First-principles data

Compound; Space group; Case; expt.; Functional; Calculated band gap [eV]
Pt₃CoFe₄; I4/mmm, #139; (100) facet, 5.6 Å slab; -; HISS; 0.0
WTa₁₀; C2/m, #12; -; -; HSE06; 0.0
NiSc₂Mg; P4/mmm, #123; (110) facet, 6.8 Å slab; -; HSE12s; 0.0
Pt₄W₃Mo; Fmm2, #42; -; -; PBEsol; 0.0
SnAg₂BeTe₄; I4̄, #82; -; -; r²SCANh; 1.2
CdAs2; P41212; (001) surface, 15.4 Å film; bulk CdAs2 (I4122): band gap 1.0 eV (298 K); HSE06; 1.8
ScBiO3; Pnma; (100) surface, 11.7 Å film; -; HSE06; 3.4
Al₃NiSc₃Si₂; -; (10-10) film, ~11 Å thick, indexed on the ordered crystal's axes, outermost Sc replaced by Ti; -; r²SCAN; 0.0
Sr2NiH5; I4mm; (100) surface, 7.8 Å film; -; HSE06; 0.0
GaVHf; P4/nmm, #129; (100) facet, 9.2 Å slab; -; HISS; 0.0
Ga₂BaSi₂; Cmcm, #63; (110) facet, 11.9 Å slab; -; r²SCAN; 0.0
Zn₂Cu₄SiGeSe₆Te₂; Pm, #6; -; -; HSE06; 0.8
PdV₂; P4/nmm, #129; -; -; LDA; 0.0
In₄AgZr₅; P4/mmm, #123; -; -; HSE06; 0.0
GaAl2P3; C2221; (110) surface, 15.5 Å film; -; HISS; 1.8
SnCd₂GeAs₄; I4̄2m, #121; -; -; HISS; 0.0